Compound & Case & Functional & Remark & Result \\
\hline
aqueous oxidation of the Si-Si bond of SiH2(OH)-SiH2BH3⁻ (a cluster model of boron-doped silicon) by peracetic acid & alternative to the lowest reaction path found, via single-step oxidation, 3 extra explicit waters, c(etchant) = 1 mol/L & LC-ωPBE-D3(BJ)/SMD//B3LYP-D4 & this method missed its lab check & Gibbs energy barrier at 25 °C (largest rise from the reactants or any minimum reached first) 127.5 kJ/mol \\
In–O bond cleavage in In(OH)$_{2}$(H$_{2}$O)-OIn(OH)$_{2}$(H$_{2}$O) (In$_{2}$O$_{3}$ cluster model) by two HF molecules in aqueous solution & 3 extra explicit H2O, [etchant] = 1 M (pre-associated), not the lowest path found, metal first coordinates the incoming group & ωB97M-V/C-PCM//B3LYP-D4 & this method missed its lab check; the metal has fewer neighbors than in many solids, so may react far more easily than its film; the metal may hold too few waters; ωB97M-V's barriers on metals are below measured ones; forms with a further bridge, which can be much lower, were left out & Gibbs energy barrier at 25 °C (largest rise from the reactants or any minimum reached first) 53.2 kJ/mol \\
F⁻-induced Si–C bond scission in Si(CH$_{3}$)$_{2}$(OH)–CH$_{3}$ (low-k SiCOH cluster model) in aqueous solution & 3 additional explicit water molecules, 1 M etchant, direct pathway without adduct formation & ωB97M-V/SMD//B3LYP-D4 & this method missed its lab check & Gibbs energy barrier at 25 °C (largest rise from the reactants or any minimum reached first) 171.4 kJ/mol; log10 of the Eyring rate per bond in s⁻¹ (25 °C, 1 mol/L of etchant) -17.2; log10 of the second-order Eyring rate constant per bond in L mol⁻¹ s⁻¹ (25 °C, dilute limit) -17.2 \\
the aqueous cleavage of the Si-Ge bond of SiHF2-GeH3 (a cluster model of SiGe) by F⁻ & 3 further explicit waters, etchant at 1 mol/L, associative path & DLPNO-CCSD(T)/CBS//B3LYP-D4 plus ωB97M-V/SMD solvation & this method missed its lab check; ωB97M-V's barriers for Ge and SiGe are far above those from measured etch rates & Gibbs energy barrier at 25 °C (largest rise from the reactants or any minimum reached first) 49.3 kJ/mol; log10 of the Eyring rate per bond in s⁻¹ (25 °C, 1 mol/L of etchant) 4.1 \\
H$_{2}$PO$_{4}$⁻ attack on a Si(OSiH$_{3}$)F$_{2}$-OSiH$_{3}$ cluster representing SiO$_{2}$ with Si–O bond rupture in aqueous medium & extra explicit waters: 3, etchant: 1 M, mechanism: associative, path: alternative to the lowest found & ωB97M-V/C-PCM//B3LYP-D4 & this method missed its lab check & Gibbs energy barrier at 25 °C (largest rise from the reactants or any minimum reached first) 41.8 kJ/mol \\
Ge–H bond cleavage by F⁻ in the germanium cluster model GeH(GeH$_{3}$)$_{2}$–H in aqueous solution & 2 additional explicit water molecules, 1 M etchant, direct pathway without adduct formation & PBE0-D3(BJ)/SMD//B3LYP-D4 & this method missed its lab check; ωB97M-V's barriers for Ge and SiGe are far above those from measured etch rates & Gibbs energy barrier at 25 °C (largest rise from the reactants or any minimum reached first) 159.8 kJ/mol; log10 of the Eyring rate per bond in s⁻¹ (25 °C, 1 mol/L of etchant) -15.2 \\
hydrolysis of SiF$_{3}$–OSi(OH)$_{2}$F (a cluster mimicking SiO$_{2}$) at the Si–O bond promoted by H$_{3}$PO$_{4}$(aq) & extra explicit waters: 3, etchant: 1 M, mechanism: associative, path: alternative to the lowest found & PBE0-D3(BJ)/SMD//B3LYP-D4 & this method missed its lab check; rough, as a constrained structure stands in for a saddle & Gibbs energy barrier at 25 °C (largest rise from the reactants or any minimum reached first) 41.6 kJ/mol \\
cleavage of the Si-N bond in Si(OH)$_{3}$-NH$_{2}$ (a Si3N4 model cluster) by aqueous F⁻ & 1 further explicit water, etchant at 1 mol/L, associative path & DLPNO-CCSD(T)/CBS//B3LYP-D4 plus ωB97M-V/SMD solvation & this method missed its lab check; with so few waters the separated reactants lie too high, so the etchant seems too reactive; ωB97M-V's Si-N barriers are far below those from measured etch rates & Gibbs energy barrier at 25 °C (largest rise from the reactants or any minimum reached first) 23.3 kJ/mol; log10 of the Eyring rate per bond in s⁻¹ (25 °C, 1 mol/L of etchant) 8.7 \\
aqueous-phase reaction of H2O with SiH(OH)$_{2}$-SiH$_{3}$ (Si cluster model) that breaks the Si-Si bond & associative reaction in pure water with 3 more waters included explicitly, alternative to the lowest route found & DLPNO-CCSD(T)/CBS//B3LYP-D4 plus ωB97M-V/SMD solvation & this method missed its lab check & Gibbs energy barrier at 25 °C (largest rise from the reactants or any minimum reached first) 111.6 kJ/mol \\
Si-O bond-breaking step in the wet etch of Si(OSiH$_{3}$)$_{2}$(CH$_{3}$)-OSiH$_{3}$ (low-k organosilicate glass cluster model) by aqueous F⁻ with NH$_{4}$⁺ & associative route in 1 M pre-associated etchant with 3 extra explicit solvent waters, an alternative to the lowest-lying route located & PBE0-D3(BJ)/SMD//B3LYP-D4 & this method missed its lab check & Gibbs energy barrier at 25 °C (largest rise from the reactants or any minimum reached first) 87.6 kJ/mol \\
aqueous cleavage of the Al-O bond of Al(OH)2(H2O)-OSi(OH)3 (a cluster model of a silicate of Al) by HF2⁻ with NH4⁺ & microsolvated by 3 additional H2O, c(preassociated etchant) = 1 mol/L, entering ligand first adds to the metal center & ωB97M-V/C-PCM//B3LYP-D4 & this method missed its lab check; the metal has fewer neighbors than in many solids, so may react far more easily than its film; the metal may hold too few waters; ωB97M-V's barriers on metals are below measured ones; forms with a further bridge, which can be much lower, were left out & Gibbs energy barrier at 25 °C (largest rise from the reactants or any minimum reached first) 64.6 kJ/mol; log10 of the Eyring rate per bond in s⁻¹ (25 °C, 1 mol/L of preassociated etchant) 1.5 \\
Si(OH)$_{3}$-NH$_{2}$ + H2O reaction in aqueous solution (Si–N cleavage, silicon nitride cluster model) & +6 explicit H2O, pure H2O, associative & ωB97M-V/C-PCM//B3LYP-D4 & this method missed its lab check; ωB97M-V's Si-N barriers are far below those from measured etch rates & Gibbs energy barrier at 25 °C (largest rise from the reactants or any minimum reached first) 52.2 kJ/mol; log10 of the Eyring rate per bond in s⁻¹ (25 °C, in pure water) 3.7 \\
the aqueous cleavage of the Si-O bond of Si(OH)F2-OSi(OH)3 (a cluster model of SiO2) by HF2⁻ with NH4⁺ & 3 further explicit waters, etchant at 1 mol/L, its parts already together, a second alternative to the lowest path found, associative path & ωB97M-V/C-PCM//B3LYP-D4 & this method missed its lab check & Gibbs energy barrier at 25 °C (largest rise from the reactants or any minimum reached first) 44.1 kJ/mol \\
H$_{3}$O⁺-assisted hydrolytic cleavage of the Ge–O linkage of Ge(OH)$_{3}$-OSiH$_{3}$ (a molecular model of SiGe oxide) in water & plus 3 explicit H2O, etchant conc. 1 M, proceeding associatively & DLPNO-CCSD(T)/CBS//B3LYP-D4 plus ωB97M-V/SMD solvation & this method missed its lab check; probably too high, as the hydronium must stay beside the bond & Gibbs energy barrier at 25 °C (largest rise from the reactants or any minimum reached first) 68.8 kJ/mol; log10 of the Eyring rate per bond in s⁻¹ (25 °C, 1 mol/L of etchant) 0.7 \\
aqueous cleavage of the Si-O bond of Si(OH)3-OAs(OH)2 (a cluster model of arsenic-doped oxide) by HF with H3O⁺ & associative route in 1 M pre-associated etchant with 3 extra explicit solvent waters, an alternative to the lowest-lying route located & LC-ωPBE-D3(BJ)/SMD//B3LYP-D4 & this method missed its lab check & Gibbs energy barrier at 25 °C (largest rise from the reactants or any minimum reached first) 56.5 kJ/mol \\
aqueous Si-F bond breaking on post-halogen-etch Si (Si(SiH$_{3}$)$_{3}$-F cluster) with NH$_{3}$ as the attacking species & plus 3 explicit H2O, etchant conc. 1 M, proceeding associatively & LC-ωPBE-D3(BJ)/SMD//B3LYP-D4 & this method missed its lab check & Gibbs energy barrier at 25 °C (largest rise from the reactants or any minimum reached first) 73.2 kJ/mol; log10 of the Eyring rate per bond in s⁻¹ (25 °C, 1 mol/L of etchant) 0.0 \\
the aqueous cleavage of the Ti-O bond of TiF3-OTi(OH)3 (a cluster model of TiO2) by water & 3 further explicit waters, in pure water, hydrolysis & LC-ωPBE-D3(BJ)/SMD//B3LYP-D4 & this method missed its lab check; the metal has fewer neighbors than in many solids, so may react far more easily than its film; the metal may hold too few waters; ωB97M-V's barriers on metals are below measured ones; forms with a further bridge, which can be much lower, were left out & Gibbs energy barrier at 25 °C (largest rise from the reactants or any minimum reached first) 52.5 kJ/mol; log10 of the Eyring rate per bond in s⁻¹ (25 °C, in pure water) 3.6 \\
HF$_{2}$⁻ attack on a Si(OSiH$_{3}$)$_{3}$-OSiH$_{3}$ cluster representing SiO$_{2}$ with Si–O bond rupture in aqueous medium & plus 3 explicit H2O, etchant conc. 1 M, proceeding associatively & r2SCAN-D4/SMD//B3LYP-D4 & this method missed its lab check & Gibbs energy barrier at 25 °C (largest rise from the reactants or any minimum reached first) 55.4 kJ/mol; log10 of the Eyring rate per bond in s⁻¹ (25 °C, 1 mol/L of etchant) 3.1 \\
aqueous cleavage of the Hf-O bond of Hf(OH)3-OZr(OH)3 (a cluster model of doped or mixed HfO2) by OH⁻ & 3 extra explicit H2O, [etchant] = 1 M, hydrolysis pathway & ωB97M-V/C-PCM//B3LYP-D4 & this method missed its lab check; the metal has fewer neighbors than in many solids, so may react far more easily than its film; the metal may hold too few waters; ωB97M-V's barriers on metals are below measured ones; forms with a further bridge, which can be much lower, were left out & Gibbs energy barrier at 25 °C (largest rise from the reactants or any minimum reached first) 64.0 kJ/mol; log10 of the Eyring rate per bond in s⁻¹ (25 °C, 1 mol/L of etchant) 1.6 \\
aqueous cleavage of the Si-O bond of Si(OH)-O at a bridgehead of the cage Si(OSiH2O)3SiH (a cluster model of SiO2) by H3PO4 & plus 3 explicit H2O, etchant conc. 1 M, proceeding associatively & ωB97M-V/SMD//B3LYP-D4 & this method missed its lab check & Gibbs energy barrier at 25 °C (largest rise from the reactants or any minimum reached first) 72.6 kJ/mol; log10 of the Eyring rate per bond in s⁻¹ (25 °C, 1 mol/L of etchant) 0.1; log10 of the second-order Eyring rate constant per bond in L mol⁻¹ s⁻¹ (25 °C, dilute limit) 0.1 \\
water-induced Si–O bond scission in aqueous Si(OSiH$_{3}$)$_{3}$-OH (a molecular model of SiO$_{2}$) & +3 explicit H2O, pure H2O, associative & LC-ωPBE-D3(BJ)/SMD//B3LYP-D4 & this method missed its lab check & Gibbs energy barrier at 25 °C (largest rise from the reactants or any minimum reached first) 81.0 kJ/mol; log10 of the Eyring rate per bond in s⁻¹ (25 °C, in pure water) -1.4 \\
the aqueous cleavage of the Si-C bond of Si(OH)3-C≡CH (a cluster model of a low-k film, as made or after a plasma) by HF & 3 further explicit waters, etchant at 1 mol/L, associative path & DLPNO-CCSD(T)/CBS//B3LYP-D4 plus ωB97M-V/SMD solvation & this method missed its lab check & Gibbs energy barrier at 25 °C (largest rise from the reactants or any minimum reached first) 91.7 kJ/mol; log10 of the Eyring rate per bond in s⁻¹ (25 °C, 1 mol/L of etchant) -3.3 \\
silicon–fluorine bond hydrolysis in Si(OH)$_{2}$F-F by liquid water & +3 explicit H2O, pure H2O, associative & PBE0-D3(BJ)/SMD//B3LYP-D4 & this method missed its lab check & Gibbs energy barrier at 25 °C (largest rise from the reactants or any minimum reached first) 43.9 kJ/mol; log10 of the Eyring rate per bond in s⁻¹ (25 °C, in pure water) 5.1 \\
reaction of Si(CH$_{2}$SiH$_{3}$)(OH)$_{2}$–NHSiH$_{3}$ (model compound for SiCN) with HF and the H$_{3}$O⁺ ion that cleaves the Si–N linkage in water & associative mechanism, 3 additional explicit waters, preformed etchant complex at 1 mol/L & LC-ωPBE-D3(BJ)/SMD//B3LYP-D4 & this method missed its lab check; ωB97M-V's Si-N barriers are far below those from measured etch rates & Gibbs energy barrier at 25 °C (largest rise from the reactants or any minimum reached first) 27.0 kJ/mol; log10 of the Eyring rate per bond in s⁻¹ (25 °C, 1 mol/L of preassociated etchant) 8.1 \\